First-principles data

## CsCuSe4Y2 (Cmcm, #63)
HSE06 results
computed electronic band gap: 1.79 eV

## BaGe7P12 (R-3), (2-1-13) surface
r2SCAN results
E_surf: 0.01 J/m²